First-principles data

1. wurtzite zinc(II) oxide [P6_3mc], Si_Zn–Cu_Zn, charge +1, C1 symmetry, local vibrational mode: the 2nd highest of 6: PBEsol at r²SCAN's lattice (remark: its lab check passed, but had no case like this) harmonic wavenumber 793 cm-1
2. amorphous SiO2 with 4.1 OH per nm², band of the antisymmetric deformation of CH3 bonded to C (2 modes per cell) at the reacting site after the step O-H* + SiMe3(OEt) → O-SiMe2(OEt)* + CH4, 1.5 nm² cell: r²SCAN+rVV10 (remark: such values missed their lab check in r2SCAN+rVV10; one small patch, and a learned potential made the glass; the product may have lower forms) harmonic wavenumber (intensity-weighted mean) 1467 cm-1, harmonic wavenumber with D in place of H 1055 cm-1